DFT results

PET-OMat-S (machine-learned potential) run on rhombohedral CaThI6 (R-3, rhombohedral), neutral Ca antisite on the Th site (Ca(Th)), 32-atom simulation cell, with respect to the elemental phases finished: formation energy E_f = 2.95 eV
HSE06 hybrid DFT run on GaAlSe3, neutral Al monovacancy (V(Al)) in a sheet, 60-atom simulation cell, with respect to the elemental phases (remark: doubtful: it includes the strain energy of another functional's geometry) finished: formation energy E_f = 5.48 eV
rVV10 run on In5GaSe4S2 (P3m1), neutral In vacancy (site 3 of 5), 36-atom cell, from the pure elements finished: formation energy E_f = 2.32 eV
SevenNet-l3i5 (machine-learned potential) run on orthorhombic Ca5Ga2Al (Fmmm, orthorhombic), neutral Ca monovacancy (V(Ca)) (14-fold site), 32-atom simulation cell, with respect to the elemental phases finished: formation energy E_f = 1.41 eV
rVV10 run on Nb2W2S5Se3 (Cm), neutral S vacancy (site 5 of 5), 24-atom cell, from the pure elements finished: formation energy E_f = 2.59 eV
SevenNet-0 (machine-learned potential) run on tetragonal Fe2Pt9Zn (P4/mmm, tetragonal), neutral Pt monovacancy (V(Pt)) (site 1 of 4), 48-atom simulation cell, with respect to the elemental phases finished: formation energy E_f = 0.69 eV
DFT (PBEsol) run on hexagonal RhCo3 (P6_3/mmc, hexagonal), neutral H interstitial (H(i)), 24-atom simulation cell, Co-rich chemical potentials finished: formation energy E_f = -0.13 eV
r2SCAN meta-GGA run on trigonal LaZrNi2Ge2 (P-3m1, trigonal), neutral Ni antisite on the La site (Ni(La)), 24-atom simulation cell, with respect to the elemental phases finished: formation energy E_f = 4.05 eV
PET-MAD-S 1.6 (machine-learned potential) run on hexagonal MgLaSn (P6_3/mmc, hexagonal), neutral Mg monovacancy (V(Mg)), 36-atom simulation cell, with respect to the elemental phases finished: formation energy E_f = 0.65 eV
DFT-LDA run on monoclinic ordered Sn0.125Ge0.875 (Pm, monoclinic), neutral Sn monovacancy (V(Sn)) (site 1 of 2), 32-atom simulation cell, Ge-rich chemical potentials (remark: doubtful: it includes the strain energy of another functional's geometry) finished: formation energy E_f = 3.01 eV
HSE06 hybrid DFT run on tetragonal BeCu2GeTe4 (I-4, tetragonal), neutral F interstitial (F(i)), 40-atom simulation cell, with respect to the elemental phases (remark: doubtful: it includes the strain energy of another functional's geometry) finished: formation energy E_f = -2.17 eV
HSE06 hybrid DFT run on SrPbHf2O6 (Imm2), neutral O vacancy (site 1 of 3), 30-atom cell, from the pure elements finished: formation energy E_f = 6.10 eV